DFT results

Task: estimate the HSE06+BSE result for SiCl3 [R-3] (+1.5% shear deformation between [1-100] and [11-20]).
Answer: binding energy E_bind of the lowest momentum-direct exciton 2.077 eV, lowest bright exciton energy 4.444 eV and 589 nm refractive index with excitonic contributions included 1.755

Q: What does HSE06+BSE give for SrTa2O6 [P-31m] (+2.4% biaxial strain in the (10-10) plane, other dimensions held)?
A: The binding energy E_bind of the lowest momentum-direct exciton is 1.199 eV, the lowest bright exciton energy is 4.868 eV and the 589 nm refractive index with excitonic contributions included is 2.080.